Calculated properties

bare Cu(111), Ge atom (bonded to 4 O, and to Cu of the surface) of intact adsorbed Ge(OMe)4, coverage 1.14 per nm²
functional: r2SCAN ΔSCF on r2SCAN+rVV10 geometries
remark: its lab check passed, but had no case like this; a 3p hole stands in for the 3d one; at best metastable, as a reacted form is lower
BE(Ge 3d5/2) relative to the Fermi edge with single-line experimental calibration: 29.69 eV

SiH3Cl adsorbed on Si-terminated CoSi2(111) precovered with 3.4 (EtCp) per nm², 1.49 nm² cell
functional: rev-vdW-DF2
remark: this method missed its lab check on clean surfaces; the layer has a lower arrangement that the search missed; the clean surface's cell may differ in width
adsorption energy difference from the bare surface (positive if weaker): -0.05 eV

Si0.5Ge0.5(100)-(2×1), with one H on each dimer atom, etch step H2O2(g) → H2O (near the surface, with no covalent bond to it) + O (on the site's neighbour Si and a further Ge), with the surface's Si-Ge parted (the first reaction of H2O2 near the Si-Si back bond of (*Ge)(*GeH)(*Si)SiH), near the site: one Si that starts bonded to Si at 2.36, Si at 2.36, Si at 2.39 and Ge at 2.41 Å, 1.22 nm² cell
functional: HSE06-D3(BJ)//r2SCAN+rVV10
remark: r2SCAN+rVV10 missed its lab check on barriers; another bond may react more easily; one random arrangement of the alloy
reaction barrier measured from the adsorbed initial state: 1.12 eV
energy of the transition state with respect to the infinitely separated reactants: 0.85 eV
Ea,rev: 4.91 eV
overall forward barrier (maximum energy rise between any two states in reaction order): 1.12 eV

first transition state in the aqueous cleavage of the Si-N bond of Si(NHSiH3)(NH2)2-NH2 (a cluster model of silicon nitride) by two HF, 3 further explicit waters, etchant at 1 mol/L, its parts already together, associative path; at this point: Si-F forms
functional: B3LYP-D4/C-PCM
silicon–nitrogen separation along the bond to the leaving group: 1.878 Å
imag. freq. (abs. value): 106 1/cm
interatomic distance r(Si-F) for the developing bond: 2.445 Å
angle between the incoming and leaving groups at the reaction center: 172 °

aqueous conversion of [Hg(CH2N5)2(H2O)2] (distorted seesaw, singlet, ligand bound by 2 ring N) to [Hg(CH2N5)2] (linear, singlet, ligand bound by 2 ring N), balanced by liquid water; ligand, in any protonation state: 5-aminotetrazolate
functional: PBE0-D3(BJ)/SMD//B3LYP-D4 with no outer waters
remark: not checked against measurements
standard Gibbs energy change at 25 °C: -9.9 kJ/mol

θ-Al₂O₃, v_O-v_O associate, charge -1, spin 1/2, on the O site with 3 Al at a mean 1.83 Å and the O site with 3 Al at a mean 1.79 Å, about C1 symmetry, nucleus: O with 4 Al at 1.79 to 2.07 Å, 2.07 Å from the atom with the most spin
functional: HSE06
oxygen-17 hyperfine interaction tensor eigenvalue closest to zero: -31.9 MHz
¹⁷O HFC principal value Aii (second largest in magnitude): -32.3 MHz
largest-magnitude principal value of the ¹⁷O hyperfine tensor: -45.7 MHz
A_iso^core(¹⁷O): 2.93 MHz

clean β-Si₃N₄(101̄0) surface, surface Si atom (bonded to 3 N, and to Cl of the adsorbate; 0.4 Å above the adsorbate-free surface's top heavy atom) beside reacted HCl (split into Cl (on Si) and H (on N)), adsorption density 0.76 nm⁻²
functional: r2SCAN+rVV10
remark: other products may be lower
smallest bond length d(Si–N): 1.69 Å
longest Si-N bond distance: 1.75 Å
Si–Cl bond length to the adsorbate: 2.04 Å

solid Yb(hmds)2(tmeda), molecular crystal, space group C2/c, 2 formula units per primitive cell
functional: rev-vdW-DF2
density: 1.406 g cm⁻³
unit-cell length along the unique axis: 17.157 Å